Simulation summary

When Ca3Cu8 (Im-3m) is calculated with r²SCAN, the elastic constant (C11) is 112 GPa, the elastic constant (C12) is 52.5 GPa and the elastic constant (C44) is 34.9 GPa.

When C<sub>5</sub>H<sub>10</sub>F<sub>2</sub>N<sub>2</sub> (C2/c) is calculated with r2SCAN+rVV10, the elastic constant (C11) is 15.8 GPa, the elastic constant (C12) is 7.5 GPa, the elastic constant (C13) is 11.3 GPa, the elastic constant (C22) is 30.1 GPa, the elastic constant (C23) is 4.9 GPa and the elastic constant (C33) is 15.4 GPa.

When La<sub>5</sub>Ag (P4/mmm) is calculated with r²SCAN, the elastic constant (C11) is 55.0 GPa, the elastic constant (C12) is 9.2 GPa, the elastic constant (C13) is 24.8 GPa, the elastic constant (C33) is 46.3 GPa, the elastic constant (C44) is 26.3 GPa and the elastic constant (C66) is 8.4 GPa.

We ran r²SCAN on CaYAl<sub>3</sub>O<sub>7</sub> (P2<sub>1</sub>) and found that its elastic constant (C46) is -2.4 GPa.

We ran r²SCAN on α-Sr<sub>2</sub>Cu(BO<sub>3</sub>)<sub>2</sub> and found that its elastic constant (C11) is 99.8 GPa, its elastic constant (C12) is 87.9 GPa, its elastic constant (C13) is 42.9 GPa, its elastic constant (C22) is 210 GPa, its elastic constant (C23) is 66.3 GPa and its elastic constant (C33) is 156 GPa.

We ran r2SCAN+rVV10 on NiV<sub>2</sub>S<sub>6</sub> (C2/m) and found that its elastic constant (C11) is 46.4 GPa, its elastic constant (C12) is 12.0 GPa, its elastic constant (C13) is 20.3 GPa, its elastic constant (C22) is 178 GPa, its elastic constant (C23) is 33.2 GPa and its elastic constant (C33) is 178 GPa.

When CoZr<sub>6</sub>Cl<sub>15</sub> (Im-3m) is calculated with r²SCAN, the elastic constant (C11) is 73.3 GPa, the elastic constant (C12) is 12.8 GPa and the elastic constant (C44) is 16.5 GPa.

We ran r²SCAN on Ag<sub>3</sub>ZnF<sub>6</sub> (P2<sub>1</sub>/c) and found that its elastic constant (C44) is 18.6 GPa, its elastic constant (C55) is 11.8 GPa, its elastic constant (C66) is 24.0 GPa, its elastic constant (C15) is 10.4 GPa, its elastic constant (C25) is 7.2 GPa and its elastic constant (C35) is -1.5 GPa.

When ThI2Cl2 (C2/m) is calculated with r2SCAN+rVV10 (remark: elastically unstable), the elastic constant (C11) is 26.6 GPa, the elastic constant (C12) is 7.5 GPa, the elastic constant (C13) is 8.2 GPa, the elastic constant (C22) is 66.6 GPa, the elastic constant (C23) is 2.2 GPa and the elastic constant (C33) is 21.0 GPa.

When C<sub>14</sub>H<sub>12</sub>CoN<sub>4</sub>O<sub>2</sub> (C2/c) is calculated with r2SCAN+rVV10, the elastic constant (C44) is 5.8 GPa, the elastic constant (C55) is 7.7 GPa, the elastic constant (C66) is 7.1 GPa, the elastic constant (C15) is 1.4 GPa, the elastic constant (C25) is 4.3 GPa and the elastic constant (C35) is 2.9 GPa.

When BaGeN<sub>2</sub> (Cmce) is calculated with r²SCAN, the elastic constant (C44) is 27.6 GPa, the elastic constant (C55) is 37.7 GPa and the elastic constant (C66) is 5.2 GPa.

We ran r²SCAN on SrZn(CN<sub>2</sub>)<sub>2</sub> (Cmcm) and found that its elastic constant (C44) is 7.2 GPa, its elastic constant (C55) is 23.8 GPa and its elastic constant (C66) is 4.4 GPa.

We ran r2SCAN+rVV10 on C<sub>7</sub>H<sub>14</sub>AgF<sub>3</sub>O<sub>3</sub>S<sub>4</sub>Si (P2<sub>1</sub>) and found that its elastic constant (C44) is 6.9 GPa, its elastic constant (C55) is 6.3 GPa, its elastic constant (C66) is 7.9 GPa, its elastic constant (C15) is 0.5 GPa, its elastic constant (C25) is 1.6 GPa and its elastic constant (C35) is 0.2 GPa.

We ran r2SCAN+U on SrBi<sub>2</sub>FeO<sub>6</sub> (R3) and found that its elastic constant (C11) is 177 GPa, its elastic constant (C12) is 131 GPa, its elastic constant (C13) is 80.5 GPa, its elastic constant (C33) is 127 GPa, its elastic constant (C44) is 37.1 GPa and its elastic constant (C14) is -10.0 GPa.

We ran r2SCAN+U on LaMo2O6 (P21) and found that its elastic constant (C44) is 64.3 GPa, its elastic constant (C55) is 51.6 GPa, its elastic constant (C66) is 45.0 GPa, its elastic constant (C15) is 1.4 GPa, its elastic constant (C25) is 15.1 GPa and its elastic constant (C35) is -22.1 GPa.

When Bi4As3Te (Pm) is calculated with r2SCAN+rVV10, the elastic constant (C44) is 24.4 GPa, the elastic constant (C55) is 27.7 GPa, the elastic constant (C66) is 15.6 GPa, the elastic constant (C15) is -9.2 GPa, the elastic constant (C25) is 22.0 GPa and the elastic constant (C35) is -1.0 GPa.